Computed values

We ran HSE12 on the (110) surface of Sc4PdGa3 (P4/mmm) (9.4 Å film) and found that its density of states within about 0.2 eV of the Fermi level is 0.445 states/eV per atom.
We ran HSE06 hybrid DFT on a (111)-oriented film of SrTl3 (about 8 Å thick, with Ca for the outermost Sr) (remark: doubtful: the k-mesh, or the interpolation on it, may be too coarse) and found that its density of states within about 0.2 eV of the Fermi level is 0.628 states/eV per atom.
When Ag2AlLa8 (110) (C2/m) (14.8 Å film) is calculated with r2SCAN+SOC, the density of states within about 0.2 eV of the Fermi level is 1.114 states/eV per atom.
We ran r2SCAN meta-GGA on FeHf2In (P4/mmm) and found that its density of states within about 0.2 eV of the Fermi level is 0.785 states/eV per atom.
We ran GGA-PBEsol on a (010)-oriented film of AlZnZr2 (about 8 Å thick (on the ordered crystal's own axes)) and found that its density of states within about 0.2 eV of the Fermi level is 1.273 states/eV per atom.
We ran HISS on AlIn8 (100) (I4/mmm) (20.3 Å film) and found that its density of states within about 0.2 eV of the Fermi level is 0.402 states/eV per atom.
We ran SOGGA on Al2Co2Ti (110) (I4mm) (11.9 Å film) and found that its density of states within about 0.2 eV of the Fermi level is 0.799 states/eV per atom.
When a (100)-oriented film of MgSbZr (about 11 Å thick (on the ordered crystal's own axes), with In for the outermost Mg) is calculated with GGA-PBEsol, the density of states within about 0.2 eV of the Fermi level is 0.577 states/eV per atom.
We ran HSEsol on a (111)-oriented film of Tl3Yb (about 8 Å thick) (remark: doubtful) and found that its density of states within about 0.2 eV of the Fermi level is 0.498 states/eV per atom.
We ran mTASK on BiLuO2 (R-3m) and found that its density of states within about 0.2 eV of the Fermi level is 0.095 states/eV per atom.
When Au4Pd2Sr (100) (I4/mmm) (3.5 Å film) is calculated with HISS, the density of states within about 0.2 eV of the Fermi level is 0.188 states/eV per atom.
We ran GGA-PBEsol on a (0001) film of Mn2Ga2Sn (about 15 Å thick (on the ordered crystal's own axes), with Pb for the outermost Ga) and found that its density of states within about 0.2 eV of the Fermi level is 0.721 states/eV per atom, its spin polarisation near the Fermi level is -28.42 % and its largest spin moment on one atom is 2.570 μB.